Simulation summary

At the r²SCAN molecular dynamics level, the O knock-on in Al₂O₃ (corundum structure, PKA coordinated by 4 Al, 190-atom supercell, T = 0 K, recoil direction about 3° from [-1010] and 48° from the direction to a bonded neighbor, impact parameter 0.1 Å with the O atom 2.5 Å ahead, single trajectory at a PKA energy of 22.6 eV) shows a kinetic energy of the primary knock-on atom at 313.73 fs of 0.05 eV. According to r²SCAN molecular dynamics, the N knock-on in Si₃N₄ (one simulation in a 182-atom β-Si₃N₄ cell at 0 K, 20.6 eV transferred to an atom outside the threefold axes with 3 bonds to Si, momentum tilted approx. 3° from [10-10] and 74° from the direction of a bonded neighbour, N atom at forward distance 4.2 Å and lateral offset 0.2 Å) has a kinetic energy of the primary knock-on atom at 2.69 fs of 19.20 eV, a kinetic energy of the primary knock-on atom at 3.39 fs of 18.53 eV, a kinetic energy of the primary knock-on atom at 5.54 fs of 16.01 eV, a kinetic energy of the primary knock-on atom at 7.9 fs of 12.62 eV, a kinetic energy of the primary knock-on atom at 11.64 fs of 7.68 eV and a kinetic energy of the primary knock-on atom at 17.71 fs of 4.52 eV. At the r²SCAN molecular dynamics level, the O knock-on in HfO₂ (monoclinic baddeleyite structure, axes a < b < c, β = 99°, bonded to 4 Hf, 192-atom cell at 0 K, kicked along [-1 0.34 0.28], 20° from pointing at a bonded neighbour, on a line that passes 0.7 Å from the Hf atom 2.0 Å ahead, one trajectory after a recoil of 29.7 eV) (remark: the pseudopotentials are a few % off in the closest collision) shows a kinetic energy of the primary knock-on atom at 3.01 fs of 25.82 eV, a kinetic energy of the primary knock-on atom at 3.65 fs of 23.26 eV, a kinetic energy of the primary knock-on atom at 5.89 fs of 9.68 eV, a kinetic energy of the primary knock-on atom at 8.82 fs of 11.41 eV, a kinetic energy of the primary knock-on atom at 12.27 fs of 15.20 eV and a kinetic energy of the primary knock-on atom at 18.48 fs of 7.55 eV. At the r²SCAN molecular dynamics level, the N knock-on in AlN (P6₃mc, no. 186) (WZ, 4 bonds to Al, 192-atom cell, 0 K, knock-on ≈3° off [10-10], 59° from head-on with a bonded atom, impact parameter b = 0.5 Å to Al 3.6 Å ahead, E_PKA = 15.7 eV, single run) shows a kinetic energy of the primary knock-on atom at 27.25 fs of 1.34 eV, a kinetic energy of the primary knock-on atom at 39.06 fs of 0.32 eV, a kinetic energy of the primary knock-on atom at 58.83 fs of 1.50 eV, a kinetic energy of the primary knock-on atom at 88.91 fs of 0.27 eV, a kinetic energy of the primary knock-on atom at 132.01 fs of 0.11 eV and a kinetic energy of the primary knock-on atom at 196.1 fs of 0.02 eV. According to r²SCAN molecular dynamics, a recoiling C atom in SiC (F-43m) (bonded to 4 Si, 184-atom cell at 0 K, kicked about 3° off [100], 52° from pointing at a bonded neighbour, on a line that passes 0.2 Å from the C atom 4.3 Å ahead, one trajectory after a recoil of 18.8 eV) has a kinetic energy of the primary knock-on atom at 23.91 fs of 1.36 eV, a kinetic energy of the primary knock-on atom at 37.59 fs of 0.49 eV, a kinetic energy of the primary knock-on atom at 53.7 fs of 0.11 eV, a kinetic energy of the primary knock-on atom at 82.95 fs of 0.08 eV, a kinetic energy of the primary knock-on atom at 120.18 fs of 0.08 eV and a kinetic energy of the primary knock-on atom at 181.91 fs of 0.23 eV. At the r²SCAN molecular dynamics level, a recoiling O atom in SiO2 (α-quartz structure, bonded to 2 Si, 180-atom cell at 0 K, kicked along [-0.02 0.02 0.01 -1], 43° from pointing at a bonded neighbour, on a line that passes 1.1 Å from the Si atom 1.2 Å ahead, one trajectory after a recoil of 22.6 eV) shows a kinetic energy of the primary knock-on atom at 27.8 fs of 4.15 eV, a kinetic energy of the primary knock-on atom at 41.33 fs of 1.43 eV, a kinetic energy of the primary knock-on atom at 64.57 fs of 0.47 eV, a kinetic energy of the primary knock-on atom at 93.65 fs of 0.57 eV, a kinetic energy of the primary knock-on atom at 141.48 fs of 0.20 eV and a kinetic energy of the primary knock-on atom at 208.79 fs of 0.16 eV. At the r²SCAN molecular dynamics level, the Si knock-on in SiGe (F-43m, no. 216) (11.9 eV PKA bonded to 4 Ge, 144-atom supercell, 0 K, recoil along [0.27 -0.77 1], 48° from the direction to a bonded neighbor, impact parameter 1.0 Å relative to the Si atom 3.8 Å ahead, single trajectory) shows a kinetic energy of the primary knock-on atom at 3.75 fs of 11.26 eV, a kinetic energy of the primary knock-on atom at 5.03 fs of 10.81 eV, a kinetic energy of the primary knock-on atom at 7.67 fs of 9.69 eV, a kinetic energy of the primary knock-on atom at 11.95 fs of 8.02 eV, a kinetic energy of the primary knock-on atom at 16.59 fs of 7.25 eV and a kinetic energy of the primary knock-on atom at 24.68 fs of 6.56 eV. According to r²SCAN molecular dynamics, the O knock-on in MgO (Fm-3m, no. 225) (struck atom bonded to 6 Mg, 42.8 eV transferred, single event, 184 atoms per cell, 0 K, initial momentum along [0.2 -0.44 1], 26° off the direction to a bonded atom, Mg lying 4.6 Å downrange at a lateral offset of 0.8 Å) has a kinetic energy of the primary knock-on atom at 27.8 fs of 5.99 eV, a kinetic energy of the primary knock-on atom at 41.82 fs of 1.07 eV, a kinetic energy of the primary knock-on atom at 63.94 fs of 0.19 eV, a kinetic energy of the primary knock-on atom at 92.26 fs of 0.62 eV, a kinetic energy of the primary knock-on atom at 139.24 fs of 0.78 eV and a kinetic energy of the primary knock-on atom at 210.95 fs of 0.26 eV. At the r²SCAN molecular dynamics level, a recoiling Si atom in Si (Fd-3m) (bonded to 4 Si, 144-atom cell at 0 K, kicked along [1 0.28 0.54], 26° from pointing at a bonded neighbour, on a line that passes 1.0 Å from the Si atom 2.1 Å ahead, one trajectory after a recoil of 20.6 eV) shows a kinetic energy of the primary knock-on atom at 36.37 fs of 3.53 eV, a kinetic energy of the primary knock-on atom at 56.44 fs of 0.13 eV and a kinetic energy of the primary knock-on atom at 83.03 fs of 0.16 eV. According to r²SCAN molecular dynamics, the As knock-on in GaAs (F-43m, no. 216) (struck atom bonded to 4 Ga, 14.3 eV transferred, single event, 144 atoms per cell, 0 K, initial momentum along [1 0.08 0.09], 55° off the direction to a bonded atom, Ga lying 4.5 Å downrange at a lateral offset of 1.5 Å) has a kinetic energy of the primary knock-on atom at 6.74 fs of 13.41 eV, a kinetic energy of the primary knock-on atom at 8.66 fs of 12.88 eV, a kinetic energy of the primary knock-on atom at 12.61 fs of 11.63 eV, a kinetic energy of the primary knock-on atom at 18.97 fs of 9.62 eV, a kinetic energy of the primary knock-on atom at 28.45 fs of 7.61 eV and a kinetic energy of the primary knock-on atom at 41.79 fs of 5.99 eV.